Calculated properties

We ran optB88-vdW on trigonal InAl2N3 in P-3m1, no. 164 (-0.8% [11-20] uniaxial strain) and found that its computed band gap is 2.3 eV. We ran SCAN0 on cubic ZrPdSn in F-43m, no. 216 ((111) in-plane biaxial strain of +1%) and found that its computed band gap is 1.4 eV. When rhombohedral ordered Mg0.4Cd0.6S0.8Se0.2 in R3m, no. 160 is calculated with DFT-HSE06, the energy of formation is -1.1 eV per atom. We ran PBEsol+D3(BJ) on trigonal Ca3S2Te in P-3m1, no. 164 (remark: without LO-TO splitting) and found that its top optical phonon is 303 cm⁻¹. We ran SevenNet-l3i5 (machine-learned potential) on monoclinic HfTaIr2 in Pm, no. 6 and found that its volume is 17 Å³ per atom. We ran DFT-r2SCAN on Lu4CS2 in Cmmm and found that its density is 8.972 g/cm³, its mean distance to the nearest neighbour is 2.481 Å, its lattice constant a is 7.448 Å, its lattice constant b is 10.52 Å, its lattice constant c is 3.666 Å and its mean distance from the Lu site to its first shell of neighbours is 2.567 Å. When orthorhombic TiMo3Si2 in Fmm2, no. 42 is calculated with vdW-DF3-opt1, the volume is 14 Å³ per atom. When tetragonal MgGa2SnAs4 in I-42m, no. 121 is calculated with DFT-PBEsol, the mean electron mass is 0.03 electron masses. When trigonal HfSn4S6Se4 in P3m1, no. 156 ((0001) in-plane biaxial strain of -1.5%) is calculated with r2SCAN+D3(BJ) (remark: without LO-TO splitting), the top optical phonon is 363 cm⁻¹. We ran HISS on monoclinic Mo3Ni2 in C2/m, no. 12 and found that its density of states within about 0.2 eV of the Fermi level is 0.365 states/eV per atom. We ran DFT-PBEsol on BeMgSn2Sb4 in I-42m and found that its bulk modulus is 46 GPa. When Sn3Si4C3 in R3m (+3% biaxial strain in the (0001) plane, other dimensions held) is calculated with DFT-PBEsol, the lowest optical phonon at the zone centre (negative if imaginary) is 40.22 cm⁻¹. We ran DFT-PBEsol on Ba3Lu4O9 in R3 (+0.75% shear strain between [1-100] and [0001]) and found that its energy relative to the unstrained cell is 0.117 meV/atom and its shear stress is 0.315 GPa. We ran DFT-HSE06 on cubic Ta6NiPt in Pm-3, no. 200 and found that its volume is 17 Å³ per atom. When PtNi2Co3 in P4/mmm (on the lattice of PtNi2Al3) is calculated with DFT-PBEsol, the net moment is 1.2 μB per atom. When tetragonal CuAgCoBr4 in I-4, no. 82 (+3% [110] uniaxial strain) is calculated with DFT (LDA), the largest spin moment on one atom is 2.383 μB.